Within r²SCAN+SOC, cubic Zr6PdIn in Pm-3 is found to have a cell volume per atom of 21 Å³/atom. monoclinic VNiSi in C2/m was studied in hybrid DFT (HSE06), where its electronic density of states near the Fermi level (within about 0.2 eV) equals 0.436 states/eV per atom. Within DFT (r2SCAN), Ti2NbW3N6 in R3 (remark: doubtful: differences from other cells or methods may come from unequal k-meshes, smearings or other settings) is found to have a basal-plane ρ_e-ph at 300 K of 23.31 uOhm cm, a phonon-induced electrical resistivity in the c direction at 300 K of 52.79 uOhm cm, a λ_ep of 0.592 and an electron mean free path λ (300 K) of 4.732 nm. Within PBEsol+U, trigonal CdZn3Se3Te in P3m1 is found to have a cell volume per atom of 25 Å³/atom. Within DFT (r2SCAN), AlN in Fm-3m (-0.5% biaxial strain in the (001) plane) is found to have a strain energy of 0.743 meV per atom and a half-trace of the in-plane stress tensor (compression negative) of -2.682 GPa. Within MACE-MPA-0 (machine-learned potential), trigonal Ta3ZrVN5 in P3m1 is found to have a cell volume per atom of 11 Å³/atom. InAlGa2As2Sb2 in Pm was studied in DFT (PBEsol), where its G_Hill equals 29.62 GPa, its E_VRH equals 75.47 GPa, its Γ-point frequency of the computational cell's topmost phonon branch equals 335.8 cm-1, its ΔE_mix vs. Pm InGa3As2Sb2 and Pm InAl3As2Sb2 equals 2.365 meV per atom, its polycrystalline Poisson's ratio ν (Hill average) equals 0.274 and its estimated Vickers hardness (empirical correlation) equals 4.473 GPa. Within DFT (LDA), monoclinic ZnAl2SiN4 in Pm is found to have a cell volume per atom of 10 Å³/atom.